r²SCAN gives interstitial C near the interface of SiO2 on 4H-SiC(1-100) (5.7 Å into the amorphous SiO2 from interface 1, bonded to 1 O + 1 Si at charge +2, bonded to 1 O + 2 Si at charge -2, Fermi level at the VBM of 4H-SiC, against graphite) (remark: one site in one model; not checked against measurements) a ΔH<sub>f</sub> (q = +1) of 4.00 eV.
r2SCAN+rVV10 predicts that the short-circuited WN/wz-AlN/WN heterostructure (N-terminated electrodes, all layers (0001)-oriented) (8 cation planes thick, NiAs-type WN strained to fit the film, abrupt single-domain model) (remark: this method missed its lab check; an electrode reconstructed; sensitive to spin; includes any change in the interface's bonding) has a ΔΦ<sub>B</sub> for electrons (P away from electrode − P toward electrode) of -0.11 eV, an electron barrier change ΔΦ<sub>n</sub> upon switching, scaled to the thick-film limit (polarization away from the electrode minus toward it) of -0.11 eV and an effective electrode screening length (λ<sub>eff</sub>) of -0.004 Å.
r²SCAN gives a defect pair of a N substitutional on S and a Nb substitutional on Mo (N<sub>S</sub>–Nb<sub>Mo</sub>) in 2H-MoS<sub>2</sub> (2H polytype, at the measured lattice, charge 0, Cs symmetry, local vibrational mode: the 2nd highest of 4) a kinetic energy distribution (KED) fraction for the N atom in the defect of 0.92, a kinetic energy fraction of the mode localized on a Nb neighbor at 2.02 Å from the defect N of 0.04 and an angle between the c axis and the displacement of the defect N atom of 78 degrees.
GGA-PBEsol gives a single Ru adatom on one layer of pseudomorphic Mo on Ta(110) (remark: not checked against measurements; the added element's arrangement is assumed) an E<sub>a</sub> for hopping along the fast-diffusion direction of 0.793 eV and an exchange diffusion barrier with a surface atom of 1.094 eV.